We ran DFT-PBEsol on FeMnPtNi [P2/m] (remark: not the ground state; doubtful) and found that its magnetization M is 1.37 μ_B/atom.

We ran optB88-vdW on zinc-blende SiGe and found that its elastic stiffness constant C44 is 68.15 GPa, its ν (Hill average) is 0.187, its theoretical Vickers hardness (H_v, empirical model) is 8.568 GPa, its longitudinal sound speed in the polycrystalline material is 6.241 km/s, its polycrystalline transverse sound velocity is 3.874 km/s and its θ_D^el is 453.0 K.